Calculated properties

Crystal, Space group, System, Functional, Remark, Conduction band minimum below the vacuum level [eV]
LiAgSO4, I-4, "(100) surface, 5.1 Å film", WC, -, 3.49
Ti₃Pt₂NiGe₃, "P3m1, No. 156", "(112̄0) surface, 4.1 Å thick film", r²SCAN, -, 4.07
CaYIr, "F4̄3m, No. 216", "(110) surface, 16.6 Å thick film", vdW-DF-cx, -, 2.30
TiSnS3Se, Cm, "sheet, 1 layer", HISS, doubtful, 6.26
FrCdI₃, "C2/m, No. 12", "(001) surface, 12.2 Å thick film", GGA-PBEsol, -, 2.90
MgCrO₃, "R3̄, No. 148", "(0001) surface, 9.1 Å thick film", HSE06, doubtful, 7.19
Ge4SeTe3, P2/c, "(110) surface, 10.4 Å film", HSEsol, "doubtful: the cells may differ in a second way, such as a distortion that only some of them made, so their differences needn't come from the stated change", 3.56
Bi2Sb2S3Se3, Pmc21, "sheet, 1 layer", HISS, doubtful, 4.49
Pb₃Zn₂S₅, "C2/m, No. 12", "(010) surface, 4.1 Å thick film", r²SCAN, -, 3.48
InCu₃O₂, "Cmce, No. 64", "(110) surface, 6.9 Å thick film", r²SCAN, -, 4.08
Ge₃SSeTe, "Cm, No. 8", "(010) surface, 5.9 Å thick film", GGA-PBEsol, -, 4.27
CaAl2Si2-type BaMg₂As₂, -, "(112̄0) surface, 8.9 Å thick film", LDA, -, 2.65
SrAgVTe3, P21/m, "(100) surface, 7.6 Å film", r²SCAN, -, 4.74
Pb₃Sn₂SeTe₄, "I4/mmm, No. 139", "(110) surface, 9.5 Å thick film", r²SCAN, -, 3.73
Ba₂Bi₂S₅, "C2/m, No. 12", "(110) surface, 9.7 Å thick film", SOGGA, -, 2.43
Ba2AuCuAs2, P-6m2, "(11-20) surface, 8.8 Å film", GGA-PBEsol, -, 2.80
RhAsS, "P2₁3, No. 198", "(001) surface, 11.5 Å thick film", HSE06, -, 4.54
Cs₃Rb₂I₅, -, "slab cut parallel to the (100) plane, slab thickness ca. 8 Å, Miller indices {211} in the underlying cubic lattice, Na substitution at the outermost Cs positions", GGA-PBEsol, -, 2.11
Hg₂SeTe, "Pmn2₁, No. 31", "(110) surface, 12.0 Å thick film", optB88-vdW, "doubtful: the cells may differ in a second way, such as a distortion that only some of them made, so their differences needn't come from the stated change", 4.11
SrCuSF, "P4/nmm, No. 129", "(100) surface, 17.5 Å thick film", SG4, -, 2.11
BaMgBiH, P3m1, "(11-20) surface, 9.6 Å film", HISS, -, 2.40
WMo₂Se₃Te₃, -, 2D form, r²SCAN, doubtful, 3.71
CuIrS₂, "R3̄m, No. 166", "(112̄0) surface, 14.3 Å thick film", OFR2, -, 4.86
Cd₂SnGeP₄, "I4̄, No. 82", "(100) surface, 8.7 Å thick film", GGA-PBEsol, -, 4.25
Ca₂AgAuAs₂, "P6̄m2, No. 187", "(112̄0) surface, 4.4 Å thick film", MS0, -, 3.36
BaS₂ (barium disulfide), "C2/c, No. 15", "(010) surface, 4.7 Å thick film", GGA-PBEsol, -, 3.31
K₅H₃F₂, "C2/m, No. 12", "(010) surface, 7.7 Å thick film", LDA, -, 1.05
Ba₂AuP, "Fm3̄m, No. 225", "(110) surface, 8.3 Å thick film", MS1, -, 2.43
SrGeSe₃, "C2/m, No. 12", "(001) surface, 14.1 Å thick film", r²SCAN, -, 3.42
BaScAgS₂Se, "Cmcm, No. 63", "(110) surface, 3.8 Å thick film", HISS, -, 2.84
RbAgF₂, "R3̄m, No. 166", "(112̄0) surface, 12.3 Å thick film", MVS, -, 1.97
NaPbIrH₆, "F4̄3m, No. 216", "(110) surface, 5.2 Å thick film", GGA-PBEsol, -, 2.62